First-principles data

compound, case, theory, remark, energy relative to the wurtzite phase [meV per formula unit]
"Mg-Zr codoped zincblende GaN with 25% and 25% of the cations replaced, respectively", "stress-free, Ga24Mg12Zr12N48 SQS supercell, one configuration", GGA-PBEsol, not checked against measurements, 60.4
B1-phase ZnO with Ca occupying 33.3% of cation sites, "stress-free, Zn32Ca16O48 SQS supercell, one configuration", GGA-PBEsol, the same calculation in r2SCAN+rVV10 missed its lab check, 64.1
rock salt AlN with In on 16.7% of the cation sites, "stress-free, one quasi-random Al40In8N48 cell", HSE06 on r²SCAN+rVV10 geometries, the same calculation in r2SCAN+rVV10 missed its lab check, 431.1
rock salt Al0.83Sc0.17N with In on 8.33% of the cation sites, "stress-free, one quasi-random Al36Sc8In4N48 cell", LDA, the same calculation in r2SCAN+rVV10 missed its lab check, 177.8
layered hexagonal (held flat) Al0.75Sc0.25N with O on 12.5% of the anion sites and compensating vacancies on 4.17% of the cation sites, "stress-free, one quasi-random Al34Sc12N42O6 cell", r²SCAN, not checked against measurements, 124.0
rock salt Ga0.75Sc0.25N with Lu on 2.08% of the cation sites, "stress-free, one quasi-random Ga35Sc12LuN48 cell", r²SCAN+rVV10, this method missed its lab check, 450.8
"Ca-Ta co-doped h-BN-like AlN (33.3% Ca, 16.7% Ta of cation sites), constrained to be planar", "stress-free, Al24Ca16Ta8N48 SQS supercell, one configuration", HSE06 on r²SCAN+rVV10 geometries, not checked against measurements, 78.4
"Sc-substituted AlN in the zinc blende structure, with a Sc cation site fraction of 50%", "stress-free, Al24Sc24N48 SQS supercell, one configuration", r²SCAN+rVV10, not checked against measurements, 54.4